First-principles data

- zincblende CdTe, P–H complex (P(Te)–H(i)), charge 0, C3v symmetry: RPBE at r²SCAN's lattice (remark: the structure may be metastable in r2SCAN) defect bond length d_H-P from a single-k-point calculation in the 64-site supercell 1.433 angstrom
- supported W cluster (2 atoms) on clean TiO2(110) in the rutile structure, lowest form found, unreacted with the surface: r²SCAN+rVV10 (remark: this method missed its lab check; rests on an intact structure that is metastable against reacting with the surface; depends on the slab's thickness) per-atom dissociation energy of the supported cluster into isolated adatoms 0.84 eV, E_(N−1) + E_1 − E_N (adsorbed clusters and isolated adatom) 1.68 eV, formation energy per atom with respect to bulk metal 3.59 eV, mean adsorption energy per atom relative to free atoms (positive = exothermic) 4.76 eV
- undercoordinated As atom with a dangling bond and back bonds to two Ga and one In near the interface between Al2O3 and (110) In0.5Ga0.5As, 1.0 Å into the In0.5Ga0.5As from interface 1, the upper (110) face of In0.5Ga0.5As against Al2O3, total charge 0, reaction: among the atoms of As• + HCl, a step that breaks As-Ga, Al-O, Al-O, Al-O, Al-Cl and O-H and forms As-Cl, Ga-O, Al-O, Al-H, O-Al, Al-O and Al-H: HSE06 + transition-state theory with a kT/h prefactor (remark: one path at one site in one model; a more direct path may be much lower; may include a change elsewhere in the stack; the reactants have a lower arrangement; not checked against measurements) common logarithm of the forward rate coefficient in s⁻¹, with zero-point correction, at 125 °C -15.6, common logarithm of the forward rate coefficient in s⁻¹, with zero-point correction, at 400 °C -3.7
- the reaction Si3H8* + Cl* → SiH3SiH2SiH2* + HCl* on Si-terminated tetragonal WSi2(112) precovered with 8.0 Cl per nm², 1.24 nm² cell: optB88-vdW//rev-vdW-DF2 (remark: the same calculation in rev-vdW-DF2 missed its lab check on clean surfaces' barriers; the layer has a lower arrangement that the search missed; the barrier may be too high, as the path starts above the reactants' lowest state; the surface itself rearranges; the layer rearranges into a higher form than its reference, and a lower one may exist; may include a further rebuilding of the surface) transition-state energy relative to that on the clean surface, both referenced to the gas phase 1.43 eV
- zincblende GaP, substitutional Ge on the P site (GeP), charge 0, spin 1/2, about C1 symmetry, nucleus: P with 4 Ga at 2.35 to 2.37 Å, 3.91 Å from the atom with the most spin: HSE06 (remark: sensitive to the k-mesh; the isotropic part lacks core polarization) ³¹P isotropic hyperfine interaction a_iso 21.6 MHz, b(³¹P) (A∥ = a + 2b) 20.3 MHz
- Si(CH3)(OH)2–OSiH3 + H3O⁺(aq) (Si–O acid hydrolysis, low-k OSG cluster model), no further explicit waters, etchant at 1 mol/L, associative path: PBE0-D3(BJ)/SMD//B3LYP-D4 (remark: this method missed its lab check; the change with temperature is unreliable; with so few waters the barrier may be far off) log10(k_Eyring/s⁻¹) per bond at 80 °C with 1 mol/L etchant 1.1, log10(k_Eyring/s⁻¹) per bond at 160 °C with 1 mol/L etchant 3.4
- wurtzite GaN (P63mc), In on Ga's site next to Li on Ga's site, charge 0, spin 1, about C1 symmetry, nucleus: In with 4 N at 2.09 to 2.12 Å, part of the defect, 3.81 Å from the atom with the most spin: PBEsol on HSE06 geometries (remark: the isotropic part lacks core polarization) isotropic part of the ¹¹⁵In hyperfine interaction -23.6 MHz, anisotropic ¹¹⁵In hyperfine interaction constant b (A∥ = a + 2b) 3.50 MHz
- monoclinic HfO2 (P21/c), In–Zr complex (InHf–ZrHf), charge 0, spin 1/2, about C1 symmetry, nucleus: O with 2 Hf at 2.03 to 2.08 Å and 1 In at 2.09 Å, 2.72 Å from the atom with the most spin: r²SCAN on HSE06 geometries eQV_zz/h at the ¹⁷O nucleus -2.38 MHz, Voronoi atomic spin population ρ 0.033 electrons